Simulation summary

1. InGaAlAs₃(11-20) surface [P3m1, trigonal], 6.2 Å thin film: HSE06@PBE ionization potential 5.5 eV
2. VF₄, O at the F position (1-fold site) in a sheet, doped with 12.5% oxygen: PW91 ionization potential 7.6 eV
3. SnPt₃S₈ [P-3m1, trigonal], sheet, 2 ML: hybrid DFT (HSE06) ionization potential 6.4 eV
4. HfTiSi₂C₄(11-20) surface [P3m1, trigonal], 4.9 Å thin film: DFT (PBE) ionization potential 3.9 eV
5. Sb₄Se₃Te₃ [P2/m, monoclinic], sheet, 2 ML: r2SCAN+rVV10 ionization potential 5.1 eV
6. In3PAsSb [Cm], (010) surface, 4.4 Å film: optB86b-vdW ionization potential 5.2 eV
7. Zn3PbSi2Cl18, sheet: HSE06@PBE ionization potential 8.6 eV
8. Ga4AlP2As3 [R3m], (11-20) surface, 5.9 Å film: DFT (LDA) ionization potential 5.4 eV
9. AlBN2 [P3m1], (11-20) surface, 8.6 Å film: DFT (PBE) ionization potential 5.1 eV
10. rock-salt AlN(001) surface, 22.2 Å thin film: HSE06+D3(BJ) ionization potential 5.3 eV; vs measured: AlN (P63mc): ionisation energy 9.5 eV (air-exposed epitaxial film, unchanged after sputter and anneal, synchrotron ARUPS)
11. InAl₂P₃(100) surface [Imm2, orthorhombic], 7.9 Å thin film: DFT (r2SCAN) ionization potential 5.9 eV
12. ZnSe, (110) film, ≈8-Å-thick layer: revTPSS ionization potential 5.7 eV